crystal; space group; case; theory; remark; result
one Fe atom on a free-standing 1H-MoS2 sheet with an O impurity on one S site of the upper surface; -; -; HSE06+rVV10 on r²SCAN+rVV10 geometries; the same calculation in r2SCAN+rVV10 missed its lab check; "binding energy at the global-minimum site with respect to the free atom, positive if bound 1.06 eV; energy of the transition state for crossing the sheet, with the free atom as zero 1.74 eV; energy of the lowest-energy site referenced to the adatom on the pristine sheet -0.02 eV; energy of the penetration transition state referenced to the adatom on the pristine sheet 2.78 eV"
initially unpassivated platinum (111) surface with hydrogen adsorbed to an areal density of 30.0 atoms/nm²; -; surface unit cell of 0.80 nm²; r²SCAN+rVV10; "a rebuilt layer, which a real surface needn't reach; r2SCAN+rVV10's magnetism here may be an artefact"; broken back-bond count per simulation cell 21
Hf in place of Al at the 180° domain wall on (21-30) in wurtzite AlN; -; an IDB* with a kink every 2½ cells, whose step moves those kinks, at +2% biaxial strain across the polar axis, charge +1, one defect per 82 Å² of wall; LDA on r²SCAN+rVV10 geometries; not checked against measurements; domain-wall motion barrier without the defect, for the same wall area 0.779 eV
bare RuAl(110) surface; -; "surface Al atom (bonded to 6 Ru and 3 Al, and to C and S of the adsorbate; 0.2 Å below the adsorbate-free surface's top heavy atom) beside reacted thiophene (rearranged), surface concentration Γ = 1.00 nm⁻²"; r²SCAN on r²SCAN+rVV10 geometries; other products may be lower; "Al Bader charge (ground state) 2.10 e; Bader charge on core-ionised Al, counting the hole's positive charge 0.94 e"
amorphous In-Ga-Zn oxide (In:Ga:Zn = 2:1:2); -; "O atom (bonded to 2 In and 1 Ga; 3.29 Å from the defect) at an O vacancy holding one H (charge -1; as H on metal; the missing O was bonded to 2 In, 1 Ga and 1 Zn; nearest metals Zn at 1.9 Å, In at 2.0 Å, In at 2.5 Å, Ga at 2.6 Å and Zn at 3.2 Å)"; LAK on r²SCAN geometries; "such values missed their lab check; a learned potential made the glass; metals trap two of the electrons, and in HSE06 such forms are almost never as stable as charge +1"; ¹⁷O NMR quadrupolar coupling parameter C_Q 3.99 MHz
amorphous indium gallium oxide (2:1 In:Ga) with one O replaced by F; -; on a fourfold-coordinated O site with Ga (1.87, 1.89 Å) and In (2.41, 2.47 Å) neighbors in the defect-free host; HISS; "a learned potential made the glass; not checked against measurements; one site in one model"; "ΔE for filling V_O with ½F2 (q = 0 → +1, EF = E_CBM, negative if favorable) -4.58 eV; ΔE for filling V_O with ½F2 (q = +2 → +1, EF = E_CBM, negative if favorable) -4.73 eV"
fourth transition state in the aqueous cleavage of the Si-N bond of Si(NH2)2F-NHSiH3 (a cluster model of silicon nitride) by H2O2 (keeping its O-O bond); -; "3 further explicit waters, etchant at 1 mol/L, associative path; at this point: H transfer"; B3LYP-D4/C-PCM; -; "Si–N(leaving group) distance 1.722 angstrom; imaginary frequency (absolute value) 643 cm^-1"
H-covered 4H-SiC(0001); -; band of the bend of SiH bonded to three C (2 modes per cell) at the reacting site before the step SiH3(g) + H* → SiH4(g) (at a surface Si atom), 1.0 nm² supercell; rev-vdW-DF2; less sure, as it couples to atoms that were held; harmonic vibrational frequency (intensity-weighted average) 760 cm^-1
amorphous TiO2 with 4.1 OH per nm²; -; reaction MoO2Cl2 → MoO2Cl* + Cl*, 1.46 nm² cell; HSE06-D3(BJ)//r²SCAN+rVV10; "r2SCAN+rVV10 missed its lab check on barriers; one patch of a glass that a learned potential made"; "barrier height measured from the adsorbed state 0.58 eV; transition-state energy referenced to the reactants at infinite separation -0.84 eV"
monoclinic HfZrO4; Pc; Ga(Hf) center, polar o-phase, (001) planes stacked Hf/Zr/Hf/Zr, q = -1; r²SCAN; -; "Q_Zr (Bader, single atom at r = 4.1 Å from the defect centre) 2.67 e; Q_O (Bader, single atom at r = 4.8 Å from the defect centre) -1.34 e"
aqueous-phase scission of the titanium–oxygen bond in Ti(OH)3-OTi(OH)3 (a molecular model for TiO2) by HBr; -; 3 additional explicit water molecules, 1 M preassociated etchant, incoming ligand binds to the metal first; r²SCAN-D4/SMD//B3LYP-D4; "this method missed its lab check; the change with temperature is unreliable; the metal has fewer neighbors than in many solids, so may react far more easily than its film; the metal may hold too few waters; ωB97M-V's barriers on metals are below measured ones; forms with a further bridge, which can be much lower, were left out"; log10 of the Eyring rate constant per bond (s⁻¹) at 80 °C and 1 M preassociated etchant 4.2
subsurface interstitial O under the Ta(110) surface; -; 1.6 O atoms/nm², most stable site 2.15 to 4.3 Å deep; rev-vdW-DF2; -; "smallest of the three oxygen vibration frequencies in the rigid-lattice approximation 342 cm^-1; middle of the three vibrational frequencies of O (host atoms fixed) 357 cm^-1; highest of the three O normal-mode frequencies in a rigid host 679 cm^-1"
polar orthorhombic (Pca21) HfO2 with uncompensated vacancies on 3.12% of the O sites; -; (111) film at -2% biaxial strain, Hf32O62 cell, lowest unconstrained path found for polarization reversal in 32 formula units; LDA; "not checked against measurements; a path that begins at a vacancy wasn't tried"; activation barrier for ferroelectric switching 28.0 meV per formula unit
Sb substituting for one Si atom at a depth of 3.1 Å in Si-terminated PtSi(011); -; c > a > b cell setting; RPBE on rescaled rev-vdW-DF2 geometries; the same calculation in rev-vdW-DF2 missed its lab check on pure metals; "ΔE_sub (Sb from SbH3(g) − 3/2 H2(g), Si to Si(s)) 0.55 eV; segregation energy relative to the equivalent site 5.1 Å below the surface (negative if this site is favored) 0.02 eV"
cyclo[CH(CH2CH3)CH2CH2CH2CH2](ads) → cyclo[C(CH2CH3)CH2CH2CH2CH2](ads) + H(ads) over Si-terminated CoSi2 (111); -; -; RPBE//rev-vdW-DF2; not checked against measurements; surface reaction energy ΔE, each adsorbate in its own cell 0.49 eV
gas-phase dissociation ZrCp(OH)⁻ → ZrCp⁻ + OH; -; -; ωB97M-V//ωB97X-D3(BJ); "not checked against measurements; a ground state's spin is unsure; spin-contaminated"; E_diss at 0 K 5.23 eV
hafnon (HfSiO4); -; Vac(Si)-F(O) complex, charge -3, Cs symmetry, atom: the defect's F, with 2 Hf and 1 O as neighbours; RPBE at r²SCAN's lattice; -; highest local vibrational mode (LVM) frequency with only this atom allowed to move 491 cm^-1
orthorhombic ZrSn2; Fddd; r2SCAN-relaxed structure, a < b < c; HSE; -; average Fermi velocity 9.16 ×10⁵ m/s
amorphous organosilicate dielectric (SiCOH) averaging 0.67 methyl groups per silicon atom (simulated as Si27C18O45H54); -; reaction Si-O + H2S → Si-SH + H-O of one molecule with one Si-O bond, at one 1.64 Å bond selected for a low product energy, attacked Si coordinated by 3 O and 1 C, leaving O by 2 Si, Si–O–Si angle 134°; rev-vdW-DF2 on r²SCAN+rVV10 geometries; "barely checked against measurements; the glass is a bond-switching model; probably about 0.2 eV too low, to judge by coupled cluster on molecules"; ΔE‡ relative to the molecule's lowest minimum beside the bond 1.87 eV
gaseous AsH2(NCO); -; name: (isocyanato)arsine; ωB97M-V//ωB97X-D3(BJ); -; positive-ion energy change on relaxing from the neutral's geometry -0.45 eV
Ru(0001), with a quarter layer of O in hcp hollows (2×2); -; "C atom (in C6H14NSi; bonded to H, N and 2 C; one of 2 alike) of reacted SiH3(NiPr2) (split into C6H14NSi (on O and Ru) and 3 × H (on Ru)), coverage 0.99 per nm²"; PBEsol ΔSCF on r²SCAN+rVV10 geometries; "not checked against measurements; other products may be lower; the hole is probably overscreened in this small cell"; core-level C 1s binding-energy shift (relative to C bonded to H, N and 2 C in gaseous SiH3(NiPr2), after adding the adsorbate-free surface's work function) -0.43 eV
amorphous In-Ga-Zn oxide (In:Ga:Zn = 1:1:4); -; Zn atom (bonded to 5 O at 1.99 to 2.23 Å), defect-free, quenched sample 1; r²SCAN with semicore states; "such values missed their lab check; a learned potential made the glass"; ⁶⁷Zn C_Q -14.2 MHz
Si-terminated HfSi(210) slab with C2H6 adsorbed (bulk axes b < c < a); -; -; r²SCAN+rVV10//rev-vdW-DF2; the same calculation in rev-vdW-DF2 missed its lab check; "adsorbate binding energy (negative = attractive) -0.48 eV; formation energy (reference species: CH4(g), H2(g)) 0.32 eV"
reaction Mo((CH3)3CN)2(N(CH3)2)2* → Mo(CH3C(CH2)(CH3)N)((CH3)3CN)(N(CH3)2)2* + H* on Mo(110) precovered with 9.1 O per nm²; -; 1.75 nm² surface supercell; harmonic transition-state theory on rev-vdW-DF2; "this method missed its lab check on clean surfaces' barriers; the layer rearranges into a higher form than its reference, and a lower one may exist; may be too fast, as any rise to the separated fragments isn't counted"; "log10(kf/s⁻¹) at 200 °C 0.6; log10(kf/s⁻¹) at 300 °C 2.8; log10(kf/s⁻¹) at 400 °C 4.3"